With r2SCAN meta-GGA, we obtain for Fe4RuSi5 (Pmma) (spin-orbit: if heavy) an Allen-Dynes logarithmic average frequency ωln (r2SCAN, any SOC correction included) of 19.3 meV and a r2SCAN λ⟨ω²⟩ with spin-orbit correction where applied of 56 meV².

Calculations on Mg3B4O (R-3m) (spin-orbit: if heavy) with r2SCAN meta-GGA yield an Allen-Dynes logarithmic average frequency ωln (r2SCAN, any SOC correction included) of 61.0 meV, a r2SCAN London penetration depth λL in the clean limit, including any SOC correction of 53 nm, a coherence length ξ of the defect-free superconductor from r2SCAN, with any correction for spin-orbit interaction of 28 nm, a r2SCAN Fermi-surface spread of the superconducting gap Δk, including any spin-orbit correction of 149 % and a r2SCAN λ⟨ω²⟩ with spin-orbit correction where applied of 3207 meV².

With r2SCAN meta-GGA, we obtain for TiNb2C3 (Immm) (spin-orbit: if heavy) an Allen-Dynes logarithmic average frequency ωln (r2SCAN, any SOC correction included) of 33.6 meV, a clean-limit London penetration depth of 41 nm, a coherence length ξ of the defect-free superconductor from r2SCAN, with any correction for spin-orbit interaction of 80 nm, a r2SCAN Fermi-surface spread of the superconducting gap Δk, including any spin-orbit correction of 35 % and a r2SCAN λ⟨ω²⟩ with spin-orbit correction where applied of 1323 meV².

Calculations on Mo2CH (R-3m) (spin-orbit: if heavy) with r2SCAN meta-GGA yield an Allen-Dynes logarithmic average frequency ωln (r2SCAN, any SOC correction included) of 29.4 meV, a r2SCAN London penetration depth λL in the clean limit, including any SOC correction of 43 nm, a coherence length ξ of the defect-free superconductor from r2SCAN, with any correction for spin-orbit interaction of 33 nm, a r2SCAN Fermi-surface spread of the superconducting gap Δk, including any spin-orbit correction of 49 %, a r2SCAN λ⟨ω²⟩ with spin-orbit correction where applied of 1495 meV² and a thermodynamic critical field μ₀H_c(T = 0 K) of 173 mT.

With r2SCAN meta-GGA, we obtain for BaSi2 (I41/amd) (spin-orbit: if heavy) an Allen-Dynes logarithmic average frequency ωln (r2SCAN, any SOC correction included) of 15.8 meV, a r2SCAN London penetration depth λL in the clean limit, including any SOC correction of 84 nm, a coherence length ξ of the defect-free superconductor from r2SCAN, with any correction for spin-orbit interaction of 531 nm and a r2SCAN λ⟨ω²⟩ with spin-orbit correction where applied of 227 meV².

With r2SCAN meta-GGA, we obtain for Sc7Se6S (R-3) (spin-orbit: if heavy) an Allen-Dynes logarithmic average frequency ωln (r2SCAN, any SOC correction included) of 17.0 meV, a clean-limit London penetration depth of 85 nm, a coherence length ξ of the defect-free superconductor from r2SCAN, with any correction for spin-orbit interaction of 979 nm and a r2SCAN λ⟨ω²⟩ with spin-orbit correction where applied of 157 meV².

Calculations on YMg5Zr4 (Cmmm) (spin-orbit: if heavy) with r2SCAN meta-GGA yield an Allen-Dynes logarithmic average frequency ωln (r2SCAN, any SOC correction included) of 12.4 meV, a r2SCAN London penetration depth λL in the clean limit, including any SOC correction of 77 nm, a coherence length ξ of the defect-free superconductor from r2SCAN, with any correction for spin-orbit interaction of 167 nm, a r2SCAN Fermi-surface spread of the superconducting gap Δk, including any spin-orbit correction of 59 % and a r2SCAN λ⟨ω²⟩ with spin-orbit correction where applied of 151 meV².

With r2SCAN meta-GGA, we obtain for Pd12P2H5 (Pmm2) (spin-orbit: if heavy) an Allen-Dynes logarithmic average frequency ωln (r2SCAN, any SOC correction included) of 25.2 meV, a r2SCAN London penetration depth λL in the clean limit, including any SOC correction of 54 nm, a coherence length ξ of the defect-free superconductor from r2SCAN, with any correction for spin-orbit interaction of 127 nm, a r2SCAN Fermi-surface spread of the superconducting gap Δk, including any spin-orbit correction of 125 % and a r2SCAN λ⟨ω²⟩ with spin-orbit correction where applied of 888 meV².

Calculations on In2AlS4 (Fd-3m) (spin-orbit: if heavy) with r2SCAN meta-GGA yield an Allen-Dynes logarithmic average frequency ωln (r2SCAN, any SOC correction included) of 16.2 meV, a r2SCAN London penetration depth λL in the clean limit, including any SOC correction of 63 nm, a coherence length ξ of the defect-free superconductor from r2SCAN, with any correction for spin-orbit interaction of 2714 nm and a r2SCAN λ⟨ω²⟩ with spin-orbit correction where applied of 214 meV².

With r2SCAN meta-GGA, we obtain for Ti8N7 (Fm-3m) (spin-orbit: if heavy) an Allen-Dynes logarithmic average frequency ωln (r2SCAN, any SOC correction included) of 34.2 meV, a r2SCAN London penetration depth λL in the clean limit, including any SOC correction of 65 nm, a coherence length ξ of the defect-free superconductor from r2SCAN, with any correction for spin-orbit interaction of 10 nm, a r2SCAN Fermi-surface spread of the superconducting gap Δk, including any spin-orbit correction of 47 % and a r2SCAN λ⟨ω²⟩ with spin-orbit correction where applied of 1706 meV².

Calculations on TiV2C3 (P21/m) (spin-orbit: if heavy) with r2SCAN meta-GGA yield an Allen-Dynes logarithmic average frequency ωln (r2SCAN, any SOC correction included) of 34.2 meV, a r2SCAN London penetration depth λL in the clean limit, including any SOC correction of 58 nm, a coherence length ξ of the defect-free superconductor from r2SCAN, with any correction for spin-orbit interaction of 42 nm, a r2SCAN Fermi-surface spread of the superconducting gap Δk, including any spin-orbit correction of 52 % and a r2SCAN λ⟨ω²⟩ with spin-orbit correction where applied of 1296 meV².

Calculations on Mg2BC (R3m) (spin-orbit: if heavy) with r2SCAN meta-GGA yield an Allen-Dynes logarithmic average frequency ωln (r2SCAN, any SOC correction included) of 39.1 meV, a r2SCAN London penetration depth λL in the clean limit, including any SOC correction of 32 nm, a coherence length ξ of the defect-free superconductor from r2SCAN, with any correction for spin-orbit interaction of 198 nm, a r2SCAN Fermi-surface spread of the superconducting gap Δk, including any spin-orbit correction of 84 % and a r2SCAN λ⟨ω²⟩ with spin-orbit correction where applied of 1610 meV².